At the DFT (PBE) level, MnFe2PtGe2 (P3m1) shows a magnetization M of 1.17 μB/atom. According to DFT (PBEsol), monoclinic Cr3Se4 has a magnetization M of 1.42 μB/atom. At the r2SCAN meta-GGA level, cubic cesium manganese fluoride (remark: not the ground state) shows a magnetization M of 1.00 μB/atom. At the r2SCAN meta-GGA level, WVSeTe3 (P3m1) shows a magnetization M of 0.16 μB/atom. At the revPBE level, MnFe2Ni9 (P-3m1) (+1.5% uniaxial strain along [1-100]) shows a magnetization M of 1.21 μB/atom. According to r2SCAN+rVV10, Co2Au3In3 (P3m1) (-1.5% uniaxial strain along [0001]) has a magnetization M of 0.41 μB/atom. According to rev-vdW-DF2, ScHfMn4 (F-43m) has a magnetization M of 0.31 μB/atom. At the PW91 level, copper chromium disulfide (R3m) shows a magnetization M of 0.75 μB/atom. At the PBE+U level, barium nickel fluoride (Cmc21) shows a magnetization M of 0.00 μB/atom. According to PBEsol+U, perovskite potassium nickel trifluoride (-0.75% biaxial strain in the (001) plane) (remark: not the ground state) has a magnetization M of 0.40 μB/atom. According to HSEsol, copper cobalt tin selenide (Fmm2) (at 3 GPa) has a magnetization M of 0.00 μB/atom. At the DFT (PBE) level, NiRu (R-3m) (on the lattice of NiCu) (remark: doubtful) shows a magnetization M of 0.00 μB/atom. At the PBE+U level, CsFe2F7 (I4/mcm) shows a magnetization M of 0.00 μB/atom. According to HSE06 hybrid DFT, ordered NbW0.5Mo0.5O4 (C2/m) (+2.4% biaxial strain in the (100) plane) has a magnetization M of 0.12 μB/atom. At the SCAN level, nickel oxide (R-3m) (+2.4% uniaxial strain along [0001]) shows a magnetization M of 0.00 μB/atom. According to DFT (PBEsol), MoVN2 (P4/mmm) (remark: doubtful) has a magnetization M of 0.06 μB/atom. According to DFT (PBE), La2TiGaO6 (P4/mmm) (at 20 GPa) has a magnetization M of 0.06 μB/atom. At the DFT (PBE) level, L12 VPt3 (-1.5% biaxial strain in the (111) plane, other dimensions held) shows a magnetization M of 0.31 μB/atom. In the lab, unstrained VPt3 (Cu3Au type, Pm-3m) shows a saturation moment per atom of 0.0253 μB (atomically ordered). At the vdW-DF-cx level, IrCo (R-3m) (remark: not the ground state) shows a magnetization M of 0.66 μB/atom. At the PW91 level, a free-standing 2D crystal of vanadium diselenide (on the lattice of TaSe2) shows a magnetization M of 0.34 μB/atom. At the r2SCAN meta-GGA level, LuV4Ag3O12 (C2/m) shows a magnetization M of 0.00 μB/atom. At the HSE06 hybrid DFT level, K2OsH5Br (I4mm) (remark: not the ground state) shows a magnetization M of 0.22 μB/atom. At the BLYP level, Fe3CoB4 (Pm) shows a magnetization M of 0.44 μB/atom. At the r2SCAN meta-GGA level, LiMnNbO4 (P4322) (remark: not the ground state) shows a magnetization M of 0.71 μB/atom. According to B3LYP, CoZnTe2 (P-4m2) (+3% biaxial strain in the (001) plane) has a magnetization M of 0.00 μB/atom. According to DFT-LDA, manganese (Im-3m) (remark: not the ground state) has a magnetization M of 0.00 μB/atom. According to r2SCAN meta-GGA, manganese pyrophosphate (P21/c) (remark: not the ground state) has a magnetization M of 0.91 μB/atom. At the DFT (PBEsol) level, Co3Pd (C2/m) (-0.75% biaxial strain in the (001) plane) shows a magnetization M of 1.36 μB/atom. At the DFT (PBEsol) level, TaCrC2 (R-3m) shows a magnetization M of 0.40 μB/atom. At the SCAN level, VNbO4 (P-4m2) (on the lattice of LuNbO4) shows a magnetization M of 0.33 μB/atom. According to DFT (PBEsol), Mn2NiS2Se (P3m1) (+2% biaxial strain in the (11-20) plane, other dimensions held) (remark: doubtful) has a magnetization M of 1.27 μB/atom. At the DFT (PBE) level, MgCoO2 (P3m1) (on the lattice of MgMnO2) shows a magnetization M of 0.75 μB/atom.